{"formula": "amorphous SiO₂ surface carrying 4.1 × 10¹⁴ OH/cm²", "case": "band of the O-H stretch of hydrogen-bonded OH bonded to Si (the highest in wavenumber of 3 such; one mode per cell) at the reacting site after the step O-H* + SiMe3(OEt) → O-SiMe2(OEt)* + CH4, A_cell = 1.5 nm²", "xc": "rev-vdW-DF2", "remark": "such values missed their lab check in r2SCAN+rVV10; one small patch, and a learned potential made the glass; the product may have lower forms", "harmonic vibrational wavenumber ν̃ [cm⁻¹]": 3316}